Calculated properties

Compound; Case; Theory; Bader charge of Mo (ground state) [e]; Bader charge of Mo (with the core hole, counting its charge) [e]; Range of the initial-state Mo 3d5/2 shifts over the like atoms (highest less lowest) [eV]
bare Mo(110); "surface Mo atom (bonded to 10 Mo, and to N of the adsorbate; 0.1 Å above the adsorbate-free surface's top heavy atom; one of 3 alike) beside adsorbed atomic N, coverage 0.89 per nm²"; r2SCAN on r2SCAN+rVV10 geometries; 0.39; -0.06; 0.13